hybrid DFT (HSE06) run on Ca2NCl (P63/mmc), (11-20) face, 5.4 Å thick film finished: surface energy = 1.0 J/m²
DFT (LDA) run on Lu2S2Te (Immm), (010) face, 10.4 Å thick film finished: electron affinity = 3.9 eV
DFT-PBEsol run on Ga2AgSe4 (I-4), substitutional Cd impurity at the Ga site (Cd_Ga) (site 2 of 2), 1-in-10 replacement finished: density of states within about 0.4 eV of the Fermi level = 0.634 states/eV per atom
MEAM (force field) run on Fe3Mn (P4/mmm), (110) face, 3.9 Å thick film finished: surface energy = 2.0 J/m²
DFT-PBEsol run on CuCoAc2O6 (C2/m), neutral O-site vacancy (V_O) (site 1 of 2), 40-atom cell, chemical potentials of the pure elements finished: formation energy = 2.0 eV
DFT (r2SCAN) run on VMgO3 (Cmcm), (010) face, 15.2 Å thick film finished: electron affinity = 3.8 eV
DFT-PBEsol run on HfZr3N2 (Cmmm), Sn substituting for Hf, 1 in 4 finished: density of states within about 0.4 eV of the Fermi level = 0.492 states/eV per atom
DFT (LDA) run on NiMn2Ge (P4/mmm) finished: density of states within about 0.4 eV of the Fermi level = 0.905 states/eV per atom, spin polarisation near the Fermi level = -40.00 %, largest spin moment on one atom = 3.145 μB